Computed values

Task: estimate the r²SCAN result for Zr4Ir4Fe3Co in P2/m.
Answer: mean Co–neighbor distance (6 nearest neighbors) 2.530 Å and mean Fe–neighbor distance (6 nearest neighbors) 2.518 Å